bare Ru(0001), reaction HfCl4 → HfCl3* + Cl* at a full inhibitor layer of 1-octanethiol (bound by OctSH → C8H17S* + ½ H2; 5.7 per nm²), less one molecule per cell,, 1.57 nm² cell
functional: rev-vdW-DF2//r2SCAN+rVV10
remark: not checked against measurements; the reference layer relaxed to a lower form; the top may be a constrained point on the way into the layer
E$_{TS}$ relative to the separated reactants: 1.14 eV
change in transition-state energy on inhibition, inhibited minus uninhibited, most favourable site on each surface: 3.47 eV

amorphous HfO2 with 6.7 OH per nm², reaction [C2H5S2]* + HfCl4 → Cl* + [C2H5S2]HfCl3 at a full inhibitor layer of 1,2-ethanedithiol (bound by ethanedithiol + OH* → C2H5S2* + H2O; 3.3 per nm²), 1.19 nm² cell
functional: HSE06-D3(BJ)//r2SCAN+rVV10
remark: not checked against measurements; an unconfirmed saddle; one patch of a glass that a learned potential made
E$_{TS}$ relative to the separated reactants: -0.79 eV
activation energy from the adsorbed state: 0.48 eV

bare Cu(111), reaction [C4H9S]* + Ru(EtCp)(NC4H4) → EtCp* + [C4H9S]Ru(NC4H4) (Ru(EtCp)(NC4H4) = (ethylcyclopentadienyl)(pyrrolyl)ruthenium) at a full inhibitor layer of butanethiol (bound by BuSH → C4H9S* + ½ H2; 6.1 per nm²), less one molecule per cell,, 1.48 nm² cell
functional: optB88-vdW//r2SCAN+rVV10
remark: not checked against measurements; an inhibitor lifts off the surface, over an unknown barrier; an unconfirmed saddle; includes a rearrangement of the surface; the top may be a constrained point on the way into the layer
E$_{TS}$ relative to the separated reactants: 1.66 eV
activation energy from the adsorbed state: 2.52 eV

clean W(110), reaction Ru(tmm)(CO)3 → Ru(tmm)(CO)2* + CO* (Ru(tmm)(CO)3 = tricarbonyl(trimethylenemethane)ruthenium) at a full inhibitor layer of butanethiol (bound by BuSH → C4H9S* + ½ H2; 6.1 per nm²), 1.48 nm² of surface per supercell
functional: optB88-vdW//r2SCAN+rVV10
remark: not checked against measurements; the inhibitors move aside, over an unknown barrier; the top may be a constrained point on the way into the layer
E$_{TS}$ relative to the separated reactants: 6.00 eV
change in transition-state energy on inhibition, inhibited minus uninhibited, most favourable site on each surface: 10.56 eV

a-SiO$_{2}$ with an OH site density of 4.1 sites/nm², reaction [C7H5O2]* + MoO2Cl2 → Cl* + [C7H5O2]MoO2Cl at a full inhibitor layer of benzoic acid (bound by PhCOOH + OH* → C7H5O2* + H2O; 3.4 per nm²), 1.45 nm² of surface per supercell
functional: r2SCAN+rVV10
remark: not checked against measurements; a higher saddle may lie on the way; from a constrained structure, not a true saddle; one patch of a glass that a learned potential made; the slab has a lower form
E$_{TS}$ relative to the separated reactants: 0.91 eV
activation energy from the adsorbed state: 1.39 eV

TiN(111), with a full layer of O in the places of the next N, and H on one O in three, carrying the product of O-H* + CoCp(CO)2 → O-Co(CO)2* + CpH, reaction Co(CO)2* + H2 → Co(CO)(H2)* + CO, 0.93 nm² of surface per supercell
functional: optB88-vdW//r2SCAN+rVV10
remark: not checked against measurements; the precursor's own reaction is doubtful
E$_{TS}$ relative to the separated reactants: 0.85 eV
ΔE$_{rxn}$ (separated reactants → adsorbed products): 0.82 eV
overall reaction energy, separated reactants to separated products: 1.16 eV
byproduct desorption energy, E$_{des}$: 0.34 eV